Computed values

Task: estimate the rev-vdW-DF2 result for bond scission in Mo(C6H6)(CO)3* to give Mo(C6H6)(CO)2* and CO* on Mo(110) with a pre-existing NH adlayer of density 9.1 nm⁻² (A = 1.75 nm²) (remark: this method missed its lab check on clean surfaces' barriers; the barrier may be too high, as the path starts above the reactants' lowest state; counts from the reactant's rearranged layer; the top may be too high, as its layer is in a higher form than the reactant's).
Answer: energy of the activated complex relative to the reactant in the gas phase -2.59 eV and transition-state destabilization relative to the clean surface, both energies referenced to the gas (positive = less stable) 2.25 eV

Task: estimate the RPBE//rev-vdW-DF2 result for the reaction Ir(CH2CHCH2)(CO)3* → Ir(CH2CHCH)(CO)3* + H* on Ir(111) precovered with 3.1 CH2CHCH2 per nm² (1.61 nm² cell) (remark: the barrier may be far too high, as the path may not begin at the reactant's lowest pose).
Answer: energy of the activated complex relative to the reactant in the gas phase 1.30 eV